Simulation summary

At the rVV10 level, CuF3 (C2/m) (-1.6% biaxial strain in the (001) plane) (remark: without LO-TO splitting) shows a top optical phonon of 480 cm-1.
According to DFT (PBEsol), MgV2S6 (C2/m) (remark: without LO-TO splitting) has a top optical phonon of 536 cm-1.
According to PET-OMAD-S (machine-learned potential), MoNbW₈ (P1̄, #2) ((001) in-plane biaxial strain of -4.5%) (remark: without LO-TO splitting) has a top optical phonon of 279 cm-1.
At the HSE06 hybrid DFT level, Ga₂AgNaTe₄ (I4̄, #82) (-2.25% (001) biaxial strain, out-of-plane dimension fixed) (remark: without LO-TO splitting) shows a top optical phonon of 218 cm-1.
According to DFT (PBEsol), KCsTe (R3̄m, #166) (remark: without LO-TO splitting) has a top optical phonon of 113 cm-1.
At the PET-OMat-S (machine-learned potential) level, CdHgSSe (P6₃mc, #186) (remark: without LO-TO splitting) shows a top optical phonon of 261 cm-1.
At the SevenNet-0 (machine-learned potential) level, Al₃GaN₃As (Cm, #8) (P = 6 GPa) (remark: without LO-TO splitting) shows a top optical phonon of 628 cm-1.
According to PET-OMat-S (machine-learned potential), NiCu3In2 (P-3m1) (remark: without LO-TO splitting) has a top optical phonon of 189 cm-1.
At the r2SCAN meta-GGA level, WFr₂OCl₅ (I4mm, #107) ((001) in-plane biaxial strain of +3%) (remark: without LO-TO splitting) shows a top optical phonon of 976 cm-1.
At the PET-OMat-S+D3(BJ) (machine-learned potential) level, CsLaTe2 (R3m) (remark: without LO-TO splitting) shows a top optical phonon of 141 cm-1.
At the HSE06 hybrid DFT level, Heusler Co2MnSb (Fm-3m) (at 3 GPa) (remark: without LO-TO splitting) shows a top optical phonon of 246 cm-1.
At the PET-OMat-S (machine-learned potential) level, Ni₂ZnCa₂ (Immm, #71) (remark: without LO-TO splitting) shows a top optical phonon of 229 cm-1.
At the DFT (PBEsol) level, CuCs₃F₆ (P1̄, #2) (P = 6 GPa) (remark: without LO-TO splitting) shows a top optical phonon of 518 cm-1.
According to MACE-MPA-0 (machine-learned potential), SrCa4O5 (C2/m) (remark: without LO-TO splitting) has a top optical phonon of 450 cm-1.
At the r2SCAN meta-GGA level, monoclinic hafnium(IV) oxide (-3.6% strain applied along the [100] axis) (remark: without LO-TO splitting) shows a top optical phonon of 791 cm-1. In experiments on unstrained HfO2 (monoclinic, P21/c), the highest zone-centre phonon is 774 cm⁻¹ (highest Raman-active mode, Raman spectroscopy).
According to r2SCAN+D3(BJ), SeOF2 (Pca21) (remark: without LO-TO splitting) has a top optical phonon of 957 cm-1.
According to N12, AgY₂Cd (Fm3̄m, #225) (remark: without LO-TO splitting) has a top optical phonon of 141 cm-1.
At the DFT (PBEsol) level, Sn₂Si₂CGe₃ (Amm2, #38) (remark: without LO-TO splitting) shows a top optical phonon of 507 cm-1.
According to PET-OMat-S (machine-learned potential), MgCu₂SiS₃Te (Cm, #8) (remark: without LO-TO splitting) has a top optical phonon of 464 cm-1.
At the DFT (PBEsol) level, VMnIrPt (Pmmm) (remark: doubtful; without LO-TO splitting) shows a top optical phonon of 245 cm-1.
According to DFT (PBEsol), D03 triiron aluminide (remark: without LO-TO splitting) has a top optical phonon of 369 cm-1.
At the r2SCAN meta-GGA level, barium hexafluoronickelate(IV) (BaNiF₆) (R3̄m, #166) (+2% strain applied along the [11̄00] axis) (remark: without LO-TO splitting) shows a top optical phonon of 632 cm-1.
According to r2SCAN meta-GGA, La₂MgSiO₆ (R3̄, #148) (remark: without LO-TO splitting) has a top optical phonon of 772 cm-1.
According to MACE-MPA-0 (machine-learned potential), Ga₂AsSb (P3m1, #156) (-1.2% strain applied along the [112̄0] axis) (remark: without LO-TO splitting) has a top optical phonon of 234 cm-1.